First-principles data

With WC, we obtain for the (101) surface plane of La2Cu2Ga [P4/mbm, #127] (film 7.0 angstroms in thickness) (remark: doubtful: it includes the strain energy of another functional's geometry) a surface energy σ of 1.31 J m-2.
With WC, we obtain for the (110) surface plane of Mg3HfPd4 [P4/mmm, #123] (film 11.5 angstroms in thickness) (remark: doubtful: it includes the strain energy of another functional's geometry) a surface energy σ of 1.43 J m-2.
With EAM (force field), we obtain for the (11-20) surface of Co2PdNi [P-6m2] (3.8 Å film) a surface energy σ of 2.00 J m-2.
Calculations on the (0001) surface of AuAg [P-3m1] (9.5 Å film) with OFR2 (remark: doubtful: it includes the strain energy of another functional's geometry) yield a surface energy σ of 0.81 J m-2.
Calculations on the (110) surface of Pt5Pd [P4/mmm] (3.9 Å film) with PBEsol yield a surface energy σ of 2.21 J m-2.
With HISS+SOC, we obtain for the (110) surface plane of HfZrRuRh [F-43m, #216] (film 4.6 angstroms in thickness) (remark: doubtful: it includes the strain energy of another functional's geometry) a surface energy σ of 1.91 J m-2.
With HSE06, we obtain for the (100) surface plane of La2GeS5 [Pbam, #55] (film 11.6 angstroms in thickness) (remark: doubtful: it includes the strain energy of another functional's geometry) a surface energy σ of 0.44 J m-2.
Calculations on the (110) surface plane of Ba3Ag4Sn2 [C2/m, #12] (film 8.9 angstroms in thickness) with PET-OMat-S (machine-learned potential) yield a surface energy σ of 0.59 J m-2.
With BEEF-vdW, we obtain for the (11-20) surface plane of IrCo3Ni [R3m, #160] (film 3.8 angstroms in thickness) (remark: doubtful: it includes the strain energy of another functional's geometry) a surface energy σ of 2.39 J m-2.
Calculations on the (001) surface plane of HfCoGe [Pnma, #62] (film 14.2 angstroms in thickness) with HISS (remark: doubtful: it includes the strain energy of another functional's geometry) yield a surface energy σ of 2.87 J m-2.
With HSE06, we obtain for the (10-10) surface plane of AuNiBi2 [P-3m1, #164] (film 15.0 angstroms in thickness) (remark: doubtful: it includes the strain energy of another functional's geometry) a surface energy σ of 0.54 J m-2.
With HISS, we obtain for the (110) surface plane of CaNiIn4 [Cmcm, #63] (film 8.5 angstroms in thickness) (remark: doubtful: it includes the strain energy of another functional's geometry) a surface energy σ of 0.94 J m-2.